Calculated properties

According to r²SCAN with independent particles and HSE06's gap, at 589 nm, La₂O₂Te in I4/mmm (gap: HSE06, wavelength: 589, thickness: 500) has a refractive index at 589 nm, if that lies below the direct gap of 2.61 and a birefringence at 589 nm, if that lies below the direct gap of 0.201.
At the r²SCAN+U with independent particles and HSE06's gap, at 589 nm level, CaVO₂ in R3̄m (gap: HSE06, wavelength: 589, thickness: 500) shows a refractive index at 589 nm, if that lies below the direct gap of 2.21 and a birefringence at 589 nm, if that lies below the direct gap of 0.104.